Relaxed structures from a DFT study of these cases:
- C on Si's site with added H near the interface of HfO2 on Si(001)
- C on Si's site near the interface of HfO2 on Si(001)

They can include metastable forms and reference structures, such as a clean host or a free molecule. Learned potentials proposed many of the starting structures, and made any amorphous part.

A periodic cell (CH5Hf39O90Si103, charge -1), relaxed in HSE06:
238
Lattice="10.8885 0 0 0 10.8885 0 -0.3885 -0.5417 31.6355" pbc="T T T"
O 6.594 9.676 0.106
O 1.427 9.423 0.172
O 1.246 4.197 0.323
Si 7.693 8.451 0.433
Si 0.217 10.507 0.405
Si 2.436 3.098 0.589
Si 5.522 10.846 0.577
Si 5.899 4.995 0.743
Si 0.023 5.234 0.663
Si 2.482 8.298 0.723
Si 7.532 3.227 0.819
Si 1.264 1.351 1.714
Si 9.405 9.514 1.739
Si 4.041 4.131 1.948
Si 6.742 6.84 1.912
Si 4.008 9.591 1.917
Si 6.66 1.424 2.006
Si 9.371 4.094 1.988
Si 1.205 6.806 1.97
Si 8.122 0.023 3.192
Si 2.601 0.07 3.213
Si 10.782 2.653 3.191
Si 10.702 8.194 3.238
Si 2.65 5.49 3.277
Si 8.099 5.537 3.332
Si 5.339 8.18 3.254
Si 5.279 2.733 3.366
Si 9.434 1.358 4.61
Si 1.258 4.069 4.554
Si 6.691 4.142 4.637
Si 3.967 6.857 4.643
Si 1.217 9.573 4.56
Si 6.727 9.562 4.563
Si 3.919 1.371 4.672
Si 9.436 6.86 4.69
Si 5.342 0.005 5.948
Si -0.073 5.445 5.949
Si 2.576 8.213 5.95
Si 10.769 0.012 5.977
Si 8.066 2.745 5.954
Si 2.574 2.751 5.995
Si 5.323 5.492 6
Si 8.043 8.225 5.982
Si 1.216 1.383 7.34
Si 6.688 1.383 7.315
Si 3.956 4.111 7.34
Si 9.442 4.103 7.309
Si 1.252 6.82 7.331
Si 6.683 6.877 7.338
Si 3.957 9.55 7.306
Si 9.4 9.559 7.351
Si 8.074 5.492 8.624
Si 2.595 0.019 8.656
Si 8.032 0.03 8.703
Si 5.319 2.735 8.681
Si 10.771 2.747 8.71
Si 2.606 5.466 8.71
Si 5.299 8.215 8.7
Si 10.759 8.177 8.683
Si 3.926 1.368 10.034
Si 6.716 4.145 9.964
Si 9.403 6.812 10.044
Si 1.243 9.546 10.02
Si 9.393 1.394 10.057
Si 1.272 4.078 10.086
Si 3.967 6.829 10.061
Si 6.628 9.598 10.078
Si -0.095 0.039 11.378
Si 8.036 2.811 11.358
Si -0.106 5.446 11.398
Si 5.357 5.443 11.364
Si 2.6 8.201 11.391
Si 7.974 8.16 11.354
Si 5.263 0.093 11.467
Si 2.647 2.716 11.475
Si 9.328 9.575 12.603
Si 6.497 1.703 12.73
Si 1.303 6.769 12.726
Si 1.247 1.353 12.838
Si 4.182 3.989 12.79
Si 9.418 4.101 12.769
Si 6.662 6.784 12.777
Si 3.904 9.551 12.811
Si 7.916 0.171 13.811
C 5.431 2.93 13.837
Si 10.638 8.102 13.908
Si 2.743 5.364 14.084
Si 7.982 5.358 14.138
Si 5.231 8.106 14.117
Si -0.118 2.75 14.171
Si 2.522 -0.056 14.25
H 4.784 2.251 14.42
Si 6.642 9.655 15.13
Si 6.438 3.901 15.236
Si 9.238 1.346 15.319
Si 1.056 9.371 15.345
Si 9.436 6.735 15.37
Si 1.36 4.077 15.497
Si 3.928 6.743 15.617
Si 3.271 0.698 16.356
Si 8.102 8.361 16.357
Si 10.324 10.584 16.525
Si 7.516 2.307 16.615
Si 1.962 7.624 16.604
Si 0.339 5.853 16.66
Si 5.444 -0.061 16.776
Si 2.888 2.917 16.946
Si 5.164 5.141 16.954
O 6.499 1.146 17.227
O 6.995 7.625 17.243
O 9.16 9.478 17.16
O 4.088 3.971 17.46
H 8.063 3.061 17.775
O 10.575 0.38 18.003
H 2.133 8.073 18.003
O 5.185 9.771 18.037
O -0.037 5.39 18.163
O 5.817 5.653 18.378
O 2.336 2.636 18.488
Hf 5.981 7.945 18.935
Hf 9.207 10.186 19.275
Hf 1.014 1.352 19.384
O 7.708 8.913 19.379
O 3.902 7.844 19.53
Hf 3.66 9.964 19.632
O 1.632 10.246 19.559
O 10.556 2.773 19.736
O 8.039 0.839 19.826
O 8.58 6.103 19.832
O 4.264 1.036 19.89
Hf 10.105 4.803 19.897
O 5.907 2.965 20.02
Hf 3.857 3.164 20.141
O 10.079 8.709 20.302
Hf 6.798 4.914 20.365
O 8.473 3.724 20.55
O 2.433 4.583 20.507
O 5.44 9.728 20.629
O 10.462 0.345 20.737
Hf 6.195 0.899 20.718
O 6.49 7.065 20.666
O 2.033 1.938 21.05
O 4.78 5.036 20.969
Hf 3.314 6.592 21.093
Hf 8.335 7.795 21.129
Hf 9.195 1.973 21.296
Hf 0.836 9.547 21.439
O 0.273 5.23 21.518
O 1.486 7.607 21.556
O 2.931 10.049 21.597
O 7.594 9.841 21.866
O 7.311 1.902 22.121
O 3.967 2.884 22.197
Hf 1.622 3.781 22.264
O 4.407 7.632 22.289
O 6.863 4.936 22.428
O 9.096 6.333 22.415
O -0.271 2.778 22.525
O 5.22 0.502 22.611
Hf 3.168 0.863 22.679
Hf 5.654 9.097 22.696
O 3.022 5.412 22.916
O 10.16 8.705 22.858
Hf 0.119 6.731 22.967
O 1.04 -0.293 23.245
Hf 4.994 4.497 23.16
O 7.356 7.925 23.22
O 9.175 0.721 23.398
O 1.992 2.218 23.652
Hf 8.58 9.704 23.679
Hf 6.771 1.469 24.026
O 0.833 5.007 24.029
Hf 7.781 5.977 23.983
Hf 0.166 1.442 24.05
O 5.998 3.225 24.304
O 1.608 7.68 24.326
O 3.282 -0.274 24.443
O 6.604 10.336 24.404
O 5.682 5.951 24.489
O 4.93 8.545 24.725
O 9.897 6.613 24.822
Hf 2.592 5.936 24.909
O 3.636 4.183 25.076
O 8.503 4.387 25.186
Hf 1.621 9.555 25.176
O 0.191 2.816 25.512
O 5.102 1.343 25.57
O 7.943 1.483 25.747
Hf 10.464 4.762 25.736
O 8.795 9.57 25.68
O 0.706 0.374 25.765
O 7.604 6.993 25.834
Hf 4.794 10.259 25.809
Hf 5.627 7.222 26.073
Hf 4.312 2.95 26.421
O 1.37 5.578 26.503
O 3.615 6.763 26.482
Hf 9.375 7.739 26.532
O 0.301 8.697 26.68
O 3.049 9.419 26.686
Hf 7.746 3.264 26.82
O 5.882 4.145 26.879
O 6.181 9.167 27.018
Hf 7.98 -0.141 27.269
Hf 0.435 1.792 27.328
O 9.729 3.351 27.333
O 2.445 2.654 27.35
O 9.872 5.958 27.491
O 9.797 0.445 27.844
O 4.447 0.305 27.915
O 7.105 1.698 28.018
Hf 2.237 6.561 28.065
O 6.017 6.726 28.13
O 8.873 8.854 28.194
O 1.401 0.162 28.514
Hf 3.059 9.853 28.623
O 7.782 4.329 28.709
O 3.607 5.244 28.707
Hf -0.118 9.676 28.667
O 4.683 2.924 28.753
Hf 5.791 4.856 28.866
O 1.62 8.374 28.912
Hf 10.017 4.581 29.006
O 6.938 -0.456 29.123
O 0.463 2.918 29.083
Hf 2.434 3.565 29.175
O 1.135 5.294 29.166
Hf 6.377 8.483 29.156
Hf 5.609 1.134 29.252
O 4.436 8.642 29.392
O 7.484 7.437 30.533
O 10.239 10.202 30.52
O 2.741 2.414 30.766
O 5.416 4.827 30.806
O 4.712 0.236 30.863
O 9.788 5.085 30.919
H 7.379 2.301 31.001
H 2.742 7.07 31.207
